Calculated properties

1. (100)-oriented tungsten digermanide surface (space group #139), 6.6 Å thick film: r2SCAN surface energy γ 2.13 J/m²
2. (11-20)-oriented ordered Ga0.2Al0.8As0.8Sb0.2 surface (space group #160), 4.1 Å thick film: PBE surface energy γ 0.48 J/m²